DFT results

TiC (space group Fm-3m), Cu migration by the vacancy mechanism, on C's site, paired with a vacancy of C; optB86b-vdW on r2SCAN geometries (remark: not checked against measurements; activation energies built on it missed their lab check); migration barrier in all three dimensions: 2.71 eV; highest saddle-point energy for solute jumps, relative to the most stable solute–vacancy pair: 1.23 eV
wurtzite GaN (space group P63mc), Co on Ga's site; HSE06 (remark: this method missed its lab check on levels); 300 K emission peak width (FWHM) for capture of a CBM electron by the 0 charge state: 0.49 eV
Si(100)-(2×1):H,OH with one of each on every dimer and all OH along the same edge of the row, surface O atom (bonded to Si, and to Hf of the adsorbate; level with the adsorbate-free surface's top heavy atom; one of 2 alike) beside the adsorbed product of the step O-H* + O-Hf(NEtMe)3* → (O)2Hf(NEtMe)2* + HNEtMe (earlier: Hf(NEtMe)4 binds at O-H and loses NEtMe as HNEtMe), coverage 0.85 per nm²; r2SCAN+rVV10 (remark: the product may have lower forms); interatomic distance between bonded O and Si atoms: 1.64 Å; d(O–Hf_ads): 1.97 Å
SiCl3I adspecies on the Si termination of tetragonal WSi2(112); detailed balance with unit sticking on rev-vdW-DF2 (remark: this method missed its lab check on binding energies); log10 k_des (s⁻¹) at 200 °C: 11.8; log10 k_des (s⁻¹) at 300 °C: 12.5; log10 k_des (s⁻¹) at 400 °C: 13.1